Simulation summary

DFT-HSE06 predicts that near-interfacial V_O defect with one N atom added, a-SiO₂ on a-InGaZnO₄ (1.2 Å into the a-InGaZnO₄ from interface 2) (remark: one site in one model; an unsure charge correction; not checked against measurements) has a binding energy (positive if bound) relative to a free N atom (charge -1 before and after) of 5.86 eV.